Calculated properties

When cleavage of the Si–O bond of Si(CH$_3$)$_2$(OH)–OSi(OH)$_3$, a molecular model of a low-κ organosilicate dielectric, by HF together with H$_3$PO$_4$ in water (1 M pre-complexed etchant, +3 explicit H2O, associative route) is calculated with ωB97M-V/SMD//B3LYP-D4 (remark: this method missed its lab check; in ωB97M-V/SMD it lies below a neighboring minimum, so is no barrier from that side), the ΔG‡(TS2, H transfer) measured from the separated reactants at 25 °C is 70.3 kJ/mol and the Gibbs free energy change from the isolated reactants to the third transition state (coupled Si-O cleavage and H transfer) at 25 °C is 71.0 kJ/mol.